Computed values

## S4Sn3 (P21/c), element: S
r2SCAN+rVV10 results
energy to create one sulfur vacancy on a crystal facet: 1.08 eV

## ordered Na0.5Li1.5Nb4O11 (P1)
r2SCANh results
E_form: -2.81 eV atom⁻¹

## Al16Ba7O32Pb (P3)
r2SCAN0 results
calculated E_gap: 7.01 eV

## AlGaHgS4(101) (I-4)
r²SCAN results
surface energy: 0.49 J/m2

## HfN4Ti2 (Cmcm)
HSE results
calculated E_gap: 0.00 eV

## CaPd2Ge2 (I4/mmm), (104) surface
r²SCAN results
surface energy: 0.96 J/m2

## MgIn2S4 (Imma), (103) surface
LDA results
surface energy: 0.67 J/m2

## TiBe12 (I4/mmm), (310) surface
r²SCAN results
surface energy: 2.59 J/m2

## In2SSe2 (I41md), interstitial In
r2SCAN+rVV10 results
effective volume of one added indium atom: 21.1 Å^3
change in total magnetic moment of the cell on adding one In atom: 0.00 Bohr magnetons

## BiIn2S4 (P4/nnc)
r²SCAN results
shear modulus μ: 13 GPa
Young's modulus E: 33 GPa

## ordered In0.5Ga0.5AlO3 (Cm)
DD-r2SCANH with spin-orbit coupling results
calculated E_gap: 6.12 eV

## LaO12P2STa (Cc)
HSE results
E_form: -2.50 eV atom⁻¹

## Ca2Ge3O8 (C2/m)
r²SCAN results
separation between the STH level and the top of the valence band: 2.05 eV
self-trapping energy for holes: 0.81 eV

## ζ′-Au5Sn(11-20)
RPBE results
energy of hydrogen adsorption with the revised Perdew–Burke–Ernzerhof (RPBE) functional: 0.26 eV

## Zn2Ge2AsP3 (C2)
HSE06 with spin-orbit coupling where it matters, averaged at 300 K, over all directions results
avg. m_h* at the HSE06 level: 0.41 m_e

## Nd4InSe3 (I4/mmm)
r²SCAN results
shear modulus μ: 39 GPa
Young's modulus E: 97 GPa